DFT results

Task: estimate the PBEsol + Boltzmann transport result for tetragonal SrAg2Si2 (space group #139) (remark: the same calculation in r2SCAN missed its lab check).
Answer: EMFP at 295 K, ∥ a (ρλ product / phonon-limited resistivity) 15.7 nm, phonon-limited electron mean free path at 295 K along the c axis, calculated as ρλ divided by the phonon-limited resistivity 17.6 nm, current-weighted electron MFP along a at 295 K 16.4 nm and current-weighted average electronic mean free path in the c direction at 295 K 17.7 nm

Task: estimate the DFT-r2SCAN result for O-deficient site (V_O) with 2 H added, close to the monoclinic HfO2(001)/a-SiO2 interface (located in the monoclinic-phase HfO2, 1.5 Å off interface #1) (remark: one site in one model; this method missed its lab check).
Answer: length of the O-H bond, charge +2 0.969 Å, harmonic O–H stretching wavenumber in charge state +2 3703 cm-1, anharmonic oxygen-hydrogen stretching wavenumber, charge +2 3530 cm-1, harmonic vibrational frequency of the O-D stretch, charge +2 2695 cm-1 and anharmonic ν(O-D), q = +2 2603 cm-1

Task: estimate the optB88-vdW on rev-vdW-DF2 geometries result for an ordered monolayer of the phosphonic acid C18H39O3P (R-PO(OH)2 → RPO3* + H2, R = octadecyl) on (110) face of bare tungsten (coverage 3.54 molecules nm⁻², 1 per surface cell) (remark: not checked against measurements).
Answer: ΔE_rxn per molecule (vs uncoated surface + gas, negative if favourable) -5.52 eV

Q: What does scalar-relativistic Hartree-Fock give for an isolated system of one neutral selenium atom and one neutral thallium atom (lowest-energy state found, with respect to the isolated atoms) (remark: not checked against measurements; lacks spin-orbit coupling, which matters here)?
A: The interaction potential at an internuclear distance of 1.8 Å is 6.200 eV, the interaction potential at an internuclear distance of 2 Å is 1.492 eV and the interaction potential at an internuclear distance of 2.2 Å is -0.419 eV.

Task: estimate the r2SCAN+rVV10 result for the reaction Si2H5* + H* → SiH2* + SiH4(g) (elimination from an adsorbed fragment; the group's SiH3 leaves with the other site's H, and its Si atom bonds to that site) at two bonded surface atoms (Ge-Si2H5 and Ge-H) on Si(110) (rest of the surface covered with H) (simulation cell of area 1.25 nm²) (remark: not checked against measurements).
Answer: reaction energy to the separated products 1.56 eV, reaction energy (to the adsorbed products, before desorption) 1.39 eV and volatile by-product desorption energy 0.17 eV

Q: What does ωB97X-D3(BJ) give for gaseous InMe3(NH3) (name: amminetrimethylindium)?
A: The zero-point energy E_ZP is 3.900 eV.

Q: What does a collision-limit estimate on PBE0-D3(BJ) give for the gas-phase reaction MoOCl3 → MoCl3 + O (remark: not checked against measurements)?
A: The log10 of the upper-bound first-order rate constant (s⁻¹) in the high-pressure limit at 200 °C is -45.8, the log10 of the upper-bound first-order rate constant (s⁻¹) in the high-pressure limit at 300 °C is -34.9 and the log10 of the upper-bound first-order rate constant (s⁻¹) in the high-pressure limit at 400 °C is -27.2.

Task: estimate the HSE06 on r2SCAN geometries result for an O atom (bonded to 2 In and 1 Ga; to 2 In, 1 Ga and 1 Zn without the defect; 3.67 Å from the defect) at interstitial H (charge +1; as a hydroxyl; nearest metals Zn at 2.3 Å, Ga at 2.4 Å, In at 2.5 Å, In at 2.8 Å and Zn at 3.0 Å) in amorphous InGaZnO4 generated with a cooling rate of 3 K/ps (remark: such values missed their lab check; a learned potential made the glass; includes a lasting rearrangement of the glass).
Answer: ¹⁷O quadrupolar coupling constant C_Q 5.53 MHz

Q: What does DD-RSH-CAM give for a La substitutional on Al in AlSb (aluminium antimonide)?
A: The only stable charge state q is 0.00 e.

Q: What does r2SCAN-D4//PBE0-D3(BJ) give for the gas-phase reaction AlMe2Cl(NH3) → AlMe2Cl + NH3 (remark: this method missed its lab check)?
A: The DH_298 (bond dissociation enthalpy) is 115.9 kJ mol⁻¹.

Task: estimate the DFT-PBEsol result for La–Al co-doped polar o-phase HfO2 (Pca2_1) with La on 3.12% and Al on 3.12% of cation sites, compensated by vacancies on 1.56% of O sites (zero external stress, single Hf30LaAlO63 SQS cell, concerted ferroelectric switching via tetragonal geometry) (remark: not checked against measurements; the tetragonal structure is distorted).
Answer: ferroelectric switching barrier 49.7 meV per formula unit, energy of the switched state referenced to the as-built state, dopants staying on the same sites 20.9 meV per formula unit and spontaneous polarization P_s (half the switched charge along c) 48.5 μC/cm2

Q: What does r2SCAN+rVV10//rev-vdW-DF2 give for the reaction H2* + F* → HF* + H* on Al-terminated γ-TiAl(110) (remark: not checked against measurements; the slab's lower magnetic state isn't used)?
A: The surface reaction energy ΔE, each adsorbate in its own cell is 0.63 eV.